First-principles data

Crystal & Case & Method & Remark & Arrhenius activation energy at 250 °C, relative to the adsorbed state [eV] & log₁₀ of the Arrhenius prefactor for the surface reaction starting from the adsorbed state, in s⁻¹, at 250 °C & lg(k/s⁻¹) for the reaction starting from the adsorbed state, 250 °C & log10 of the back-reaction rate constant in s⁻¹ at 250 °C & lg of the reactive collision probability at the surface at 250 °C \\
\hline
SiOCH, modeled as methylated amorphous SiO$_2$ with 2.8 Si-CH$_3$ and 1.4 OH per nm² & reaction [C6H14Si]H* + RuO4 → [C6H14Si]ORuO2(OH)* at a full inhibitor layer of butyl(dimethylamino)dimethylsilane (bound by SiMe2(nBu)(NMe2) + H* → SiC6H15* + C2H7N; 0.7 per nm²), 1.45 nm² cell, gas at 10 Pa & transition-state theory on r2SCAN+rVV10 & not checked against measurements; one patch of a glass that a learned potential made; the slab may have a lower form; with estimated vibrations & 0.99 & 12.6 & 3.1 & -2.7 & -8.4 \\